Computed values

| compound | space group | theory | remark | excess enthalpy over a mechanical mixture of P4/mmm EuRhAl4Si2 and P4/mmm EuRhAl4Ge2 [meV atom⁻¹] |
|---|---|---|---|---|
| tetragonal Al8 Eu2 Ge1 Rh2 Si3 | #107 | DFT-r2SCAN | doubtful: it includes the strain energy of another functional's geometry | 0.768 |